Computed values

Formula & Space group & System & Theory & Remark & Result \\
\hline
Mo & - & film, in (111) orientation,, about 13 Å thick & PW91 & - & density of states within about 0.2 eV of the Fermi level 0.849 states/eV per atom \\
SrZrO2 & R3m & (11-20) surface, 7.3 Å film & GGA-PBEsol & - & electron affinity 2.51 eV \\
Ga7AlAs8 & Cm & neutral As vacancy (site 2 of 6), 32-atom cell, from the pure elements & MACE-MPA-0 (machine-learned potential) & - & formation energy 2.71 eV \\
ordered SrCaSi0.5Ge0.5 & Pmn2_1, #31 & (100) facet, 9.8 Å film & r²SCAN+rVV10 & - & calculated band gap 0.41 eV \\
CdSiAs2 & R3m, #160 & neutral Cd vacancy (VCd), 28-atom cell & PBE+D3 & - & density of states within about 0.4 eV of the Fermi level 0.320 states/eV per atom \\
VMnN & I4_1md, #109 & (110) facet, 4.2 Å film & PET-OMat-S (machine-learned potential) & - & surface energy 2.06 J/m2 \\
BaPbSn2F8 & - & neutral F vacancy (VF) (site 3 of 4) in a sheet, 24-atom cell, from the pure elements & GGA-PBE & - & formation energy 4.95 eV \\
Tl3Pb & P6_3/mmc, #194 & (0001) facet, 11.2 Å film & GGA-PBE & doubtful & density of states within about 0.2 eV of the Fermi level 0.486 states/eV per atom \\
NbWS4 & P-6m2, #187 & neutral antisite W on the Nb sublattice (WNb), 24-atom cell & GFN1-xTB (tight binding) & - & density of states within about 0.4 eV of the Fermi level 0.388 states/eV per atom \\
AuCu3-type ScIn3 & Pm-3m, #221 & (111) facet, 12.9 Å film & DFT-LDA & doubtful: it includes the strain energy of another functional's geometry & surface energy 0.82 J/m2 \\
MnCoB & Fmmm, #69 & - & GGA-PBEsol & - & volume 8.5 Å³/atom \\
LaRhSi3 & I4mm, #107 & (100) facet, 8.5 Å film & r²SCAN & - & mean distance to the nearest neighbour 2.526 Å; distance between the film's outermost nuclei 6.420 Å; shortest distance between two atoms 2.291 Å \\